Crystal, Symmetry, System, measured, Method, Remark, Result
PuNi3-type PrNi3, -, -, saturation moment per atom 0.393 μB, r²SCAN, 4f moments left out; the magnetic order is undecided, largest local moment 0.36 Bohr magnetons; saturation magnetization 0.10 T; magnitude of the spin polarisation P at the Fermi energy 39 %; energy change from FM to the most stable non-FM ordering 1 meV per magnetic atom
ZrSe2, P-3m1, interstitial H, -, "the study of a defect (r2SCAN+rVV10, against HSE06's band edges)", -, defect formation energy at mid-gap under the most favorable growth conditions 1.28 eV
ZnO, F-43m, -, band gap 3.27 eV (zinc blende), HSE06, -, calculated E_gap 2.40 eV
LaIrSi3, I4mm, -, -, r²SCAN, -, shear modulus of elasticity 73 GPa; Young's modulus of elasticity 184 GPa
RaTiO3, R3m, -, -, HSE06, -, calculated E_gap 4.55 eV
Tb2PbTe, R-3m, -, -, r²SCAN, -, shear modulus of elasticity 34 GPa; Young's modulus of elasticity 84 GPa
K2NiF4-type Ba2SnO4, -, neutral O vacancy, -, HSE06, -, change in total cell magnetization due to one vacancy 0.00 Bohr magnetons
MgHf(SO4)3, R3c, -, -, "r2SCAN+U, scaled to measurement", -, Mn²⁺ luminescence energy from r2SCAN+U 2.13 eV